Simulation summary

1. Al₂WV₃C₂ (space group P3m1, No. 156), (112̄0)-oriented surface, 7.3 Å film: SOGGA work function 3.93 eV
2. ZnSrO₂ (space group P3₁21, No. 152), (101̄0)-oriented surface, 16.3 Å film: hybrid DFT (HSE06) mean distance to the nearest neighbour 2.035 Å, distance between the film's outermost nuclei 15.30 Å, shortest distance between two atoms 1.830 Å
3. Ti₈CN₃ (space group P4̄m2, No. 115): DFT (r2SCAN) lattice constant a 4.158 Å, lattice constant c 8.892 Å
4. Lu₂Y₆O (space group Fm3̄m, No. 225): SevenNet-l3i5 (machine-learned potential) Poisson's ratio (Hill average) 0.402, longitudinal speed of sound in a polycrystal 3.220 km/s, transverse speed of sound in a polycrystal 1.303 km/s, elastic Debye temperature 144.8 K
5. AlInTe₃ (space group R3m, No. 160), 2D form, 1 layer: optB88-vdW cleavage energy 0.36 J/m2
6. Sn₂ZnSr (space group P2₁/m, No. 11), Zn-site Ga (Ga_{Zn}), 25% Ga: hybrid DFT (HSE06) density of states within about 0.4 eV of the Fermi level 0.194 states/eV per atom
7. SnMg₂SiN₄ (space group P2₁, No. 4), neutral Mg vacancy (V_{Mg}) (site 2 of 2), 32-atom cell: hybrid DFT (HSE06) calculated widest gap near the Fermi level 1.547 eV, calculated gap between filled and empty levels 1.234 eV, net spin moment of the cell 2 μB, largest spin moment on one atom 0.604 μB
8. RuK₂Br₆ (space group C2/m, No. 12), neutral H at an interstitial site (Hᵢ), 36-atom cell: MS-B86bl net spin moment of the cell 7 μB, largest spin moment on one atom 1.481 μB